DFT results

Within r²SCAN+rVV10, the Cs-Ga-Bi compound CsGa₂Bi₂ (#139) is found to have a nearest-neighbour bond length d(Ga–Bi) of 2.87 Å and a nearest-neighbour bond length d(Cs–Bi) of 4.00 Å.
Within r2SCAN meta-GGA, La3N2Br (P63/mmc) is found to have a nearest-neighbour bond length d(La–N) of 2.48 Å and a nearest-neighbour bond length d(La–Br) of 3.29 Å.